Simulation summary

[rev-vdW-DF2] RuGa2Al6 in P-62m (remark: doubtful: it includes the strain energy of another functional's geometry): E_form = -0.20 eV per atom
[WC] K4Na2PAs in P-6m2: E_form = -0.33 eV per atom
[HSE] SrAu2Si2 in I4/mmm (remark: doubtful: it includes the strain energy of another functional's geometry): E_form = -0.47 eV per atom
[DFT-LDA] Ag2CS3 in P21/m (remark: doubtful: it includes the strain energy of another functional's geometry): E_form = 0.12 eV per atom